[optB88-vdW//rev-vdW-DF2] Ru(0001) slab with a CHC adsorbate layer, cell cross-section 1.02 nm^2: E_form per adsorbate (mean, 7.9 nm⁻², reference states CH4(g), H2(g)) = 2.72 eV
[r2SCAN+rVV10//rev-vdW-DF2] C-covered Ir(111) surface (atomic C adlayer), cell cross-section 1.03 nm^2 (remark: a forced packing, past saturation): E_form per adsorbate (mean, 15.5 nm⁻², reference states CH4(g), H2(g)) = 3.36 eV
[optB88-vdW//rev-vdW-DF2] atomic F adlayer on Si-terminated TaSi2(10-12), cell cross-section 1.53 nm^2 (remark: not checked against measurements; the surface itself rearranges; at best metastable in rev-vdW-DF2; may be far too high, as forms that rebuild the surface were set aside): E_f per adsorbate at 21.0 nm⁻² (average, referenced to F2(g)) = -3.83 eV
[RPBE//rev-vdW-DF2] an adlayer of Cp on Co/Si-terminated CoSi2(110), 1.62 nm² cell (remark: not checked against measurements; the surface itself rearranges): E_form per adsorbate (mean, 3.1 nm⁻², reference states CH4(g), H2(g)) = 7.13 eV
[rev-vdW-DF2] Br-covered Mo(111) surface (atomic Br adlayer), cell cross-section 1.2 nm^2: E_f per adsorbate at 0.8 nm⁻² (average, referenced to Br2(g)) = -2.83 eV, E_f per adsorbate at 5.0 nm⁻² (average, referenced to Br2(g)) = -2.94 eV, E_f per adsorbate at 5.8 nm⁻² (average, referenced to Br2(g)) = -2.94 eV, E_f per adsorbate at 6.7 nm⁻² (average, referenced to Br2(g)) = -2.84 eV, E_f per adsorbate at 7.5 nm⁻² (average, referenced to Br2(g)) = -2.71 eV, E_f per adsorbate at 9.2 nm⁻² (average, referenced to Br2(g)) = -2.32 eV
[r2SCAN+rVV10//rev-vdW-DF2] an adlayer of atomic O on Pt(111), 1.29 nm² cell: E_f per adsorbate at 0.8 nm⁻² (average, referenced to O2(g)) = -1.51 eV, E_f per adsorbate at 2.3 nm⁻² (average, referenced to O2(g)) = -1.45 eV, E_f per adsorbate at 4.7 nm⁻² (average, referenced to O2(g)) = -1.32 eV, E_f per adsorbate at 7.0 nm⁻² (average, referenced to O2(g)) = -1.17 eV, E_f per adsorbate at 9.3 nm⁻² (average, referenced to O2(g)) = -1.00 eV, E_f per adsorbate at 14.8 nm⁻² (average, referenced to O2(g)) = -0.43 eV
[r2SCAN+rVV10//rev-vdW-DF2] an adlayer of C2H5 on Al/Rh-terminated RhAl(110), 1.01 nm² cell (remark: not checked against measurements): E_form per adsorbate (mean, 1.0 nm⁻², reference states CH4(g), H2(g)) = 1.39 eV, E_form per adsorbate (mean, 3.0 nm⁻², reference states CH4(g), H2(g)) = 1.37 eV, E_form per adsorbate (mean, 4.0 nm⁻², reference states CH4(g), H2(g)) = 1.33 eV, E_form per adsorbate (mean, 4.9 nm⁻², reference states CH4(g), H2(g)) = 1.36 eV, E_form per adsorbate (mean, 5.9 nm⁻², reference states CH4(g), H2(g)) = 1.41 eV, E_form per adsorbate (mean, 6.9 nm⁻², reference states CH4(g), H2(g)) = 1.63 eV
[rev-vdW-DF2] OH-covered N/Ti-terminated TiN(100), cell cross-section 1.07 nm^2 (remark: not checked against measurements): E_form per adsorbate (mean, 12.1 nm⁻², reference states H2O(g), H2(g)) = -0.86 eV
[RPBE//rev-vdW-DF2] SiH3 adlayer on the Ni/Si-terminated NiSi(010) surface (b < a < c), cell cross-section 1.16 nm^2 (remark: not checked against measurements; the surface itself rearranges; at best metastable in rev-vdW-DF2): E_form per adsorbate (mean, 8.7 nm⁻², reference states SiH4(g), H2(g)) = 0.30 eV
[optB88-vdW//rev-vdW-DF2] Al/Ni-terminated NiAl(110) with an adlayer of I atoms, cell cross-section 0.94 nm^2 (remark: not checked against measurements): E_f per adsorbate at 1.1 nm⁻² (average, referenced to I2(g)) = -1.58 eV, E_f per adsorbate at 2.1 nm⁻² (average, referenced to I2(g)) = -1.60 eV, E_f per adsorbate at 3.2 nm⁻² (average, referenced to I2(g)) = -1.61 eV, E_f per adsorbate at 4.3 nm⁻² (average, referenced to I2(g)) = -1.62 eV, E_f per adsorbate at 5.3 nm⁻² (average, referenced to I2(g)) = -1.54 eV, E_f per adsorbate at 6.4 nm⁻² (average, referenced to I2(g)) = -1.52 eV
[rev-vdW-DF2] (10-11)-oriented, nitrogen-terminated epsilon-phase TaN with an atomic chlorine overlayer, cell cross-section 1.12 nm^2 (remark: not checked against measurements; the surface itself rearranges; at best metastable in rev-vdW-DF2; a forced packing, past saturation): E_f per adsorbate at 14.3 nm⁻² (average, referenced to Cl2(g)) = -1.37 eV
[optB88-vdW//rev-vdW-DF2] an adlayer of CHC on Mo/Si-terminated tetragonal MoSi2(110), 1.25 nm² cell (remark: not checked against measurements): E_form per adsorbate (mean, 0.8 nm⁻², reference states CH4(g), H2(g)) = 2.74 eV, E_form per adsorbate (mean, 3.2 nm⁻², reference states CH4(g), H2(g)) = 2.99 eV
[RPBE//rev-vdW-DF2] CH3C-covered Si-terminated C54-TiSi2(111), cell cross-section 1.36 nm^2 (remark: not checked against measurements; the surface itself rearranges): E_form per adsorbate (mean, 7.3 nm⁻², reference states CH4(g), H2(g)) = 2.80 eV, E_form per adsorbate (mean, 9.5 nm⁻², reference states CH4(g), H2(g)) = 3.10 eV, E_form per adsorbate (mean, 11.0 nm⁻², reference states CH4(g), H2(g)) = 3.44 eV
[optB88-vdW//rev-vdW-DF2] adlayer of TiCp on Al-terminated γ-TiAl(110), cell cross-section 1.37 nm^2 (remark: not checked against measurements): average formation energy per adsorbed species at 0.7 per square nanometre, referred to solid titanium and the gases CH4 and H2 = 3.73 eV, average formation energy per adsorbed species at 2.2 per square nanometre, referred to solid titanium and the gases CH4 and H2 = 3.69 eV, average formation energy per adsorbed species at 2.9 per square nanometre, referred to solid titanium and the gases CH4 and H2 = 3.66 eV, average formation energy per adsorbed species at 3.7 per square nanometre, referred to solid titanium and the gases CH4 and H2 = 4.06 eV, average formation energy per adsorbed species at 4.4 per square nanometre, referred to solid titanium and the gases CH4 and H2 = 4.40 eV
[r2SCAN+rVV10//rev-vdW-DF2] adlayer of CH3C on the Si termination of Mo3Si(110), cell cross-section 1.35 nm^2 (remark: not checked against measurements): E_form per adsorbate (mean, 0.7 nm⁻², reference states CH4(g), H2(g)) = 2.08 eV, E_form per adsorbate (mean, 3.0 nm⁻², reference states CH4(g), H2(g)) = 2.06 eV, E_form per adsorbate (mean, 4.4 nm⁻², reference states CH4(g), H2(g)) = 2.11 eV, E_form per adsorbate (mean, 5.9 nm⁻², reference states CH4(g), H2(g)) = 2.16 eV, E_form per adsorbate (mean, 7.4 nm⁻², reference states CH4(g), H2(g)) = 2.23 eV, E_form per adsorbate (mean, 8.9 nm⁻², reference states CH4(g), H2(g)) = 2.38 eV
[optB88-vdW//rev-vdW-DF2] CH3C adsorbate layer on Si-terminated PtSi(011), indexed with b < a < c, cell cross-section 1.58 nm^2 (remark: not checked against measurements; the surface itself rearranges): E_form per adsorbate (mean, 2.5 nm⁻², reference states CH4(g), H2(g)) = 2.36 eV, E_form per adsorbate (mean, 3.8 nm⁻², reference states CH4(g), H2(g)) = 2.36 eV, E_form per adsorbate (mean, 7.6 nm⁻², reference states CH4(g), H2(g)) = 2.42 eV, E_form per adsorbate (mean, 8.9 nm⁻², reference states CH4(g), H2(g)) = 2.59 eV